Computed values

[DFT (r2SCAN)] Li2CoZrO4 (I-4m2): energy of formation = -2.48 eV per atom
[r²SCAN+rVV10] NaHg₂O₂Cl (Cccm, no. 66): energy of formation = -0.99 eV per atom
[DFT-PBE] YCo₃B₂ (P6/mmm, no. 191): energy of formation = -0.49 eV per atom
[DFT (r2SCAN)] SmIr (Pm3̄m, no. 221): energy of formation = -0.73 eV per atom
[r²SCAN+rVV10] K₂TcI₆ (I4/m, no. 87): energy of formation = -0.89 eV per atom
[r²SCAN+rVV10] layered LiVO₂ (R3̄m, no. 166): energy of formation = -2.59 eV per atom
[r²SCAN+U] NaMnSbO₄ (P4/nmm, no. 129): energy of formation = -1.77 eV per atom
[DFT (r2SCAN)] CaFeN2 (Pna21): energy of formation = -0.55 eV per atom
[DFT (r2SCAN)] AgCuS (P21/m): energy of formation = -0.10 eV per atom
[r²SCAN+rVV10] Cu₂IO₆ (P2, no. 3): energy of formation = -0.45 eV per atom
[DFT-PBE] IrSb₂ (Pa3̄, no. 205): energy of formation = -0.22 eV per atom
[DFT (r2SCAN)] TiCuAl (Cmcm, no. 63), spin-restricted: energy of formation = -0.35 eV per atom
[r²SCAN+U] Pd₃V₂F₁₂ (R3̄, no. 148): energy of formation = -2.20 eV per atom
[DFT (r2SCAN)] TiV₂Cd₅B₄ (P6̄m2, no. 187): energy of formation = -0.45 eV per atom
[DFT (r2SCAN)] LiBeAlF₆ (P312, no. 149): energy of formation = -3.43 eV per atom
[DFT (r2SCAN)] CsCl-type HfN: energy of formation = -0.86 eV per atom [measured: HfN (Fm-3m): formation enthalpy -1.94 eV/atom (298 K)]
[DFT (r2SCAN)] Y₂Si₂O₇ (P2₁/m, no. 11): energy of formation = -3.50 eV per atom
[r²SCAN+U] Cr₃WO₈ (Immm, no. 71): energy of formation = -2.25 eV per atom
[DFT (r2SCAN)] Nb2CoB2H (P4/mbm): energy of formation = -0.55 eV per atom
[DFT-PBE] BeP₂N₄ (I4̄2d, no. 122): energy of formation = -0.53 eV per atom
[r²SCAN+rVV10] K₂P₃ (Fddd, no. 70): energy of formation = -0.56 eV per atom
[DFT (r2SCAN)] beta-LiAsSe₂: energy of formation = -0.64 eV per atom
[r²SCAN+U] MnCrIr₂O₅F₃ (Pmn2₁, no. 31): energy of formation = -1.90 eV per atom
[DFT (r2SCAN)] K₂(N₃)Br (P4/mbm, no. 127): energy of formation = -0.78 eV per atom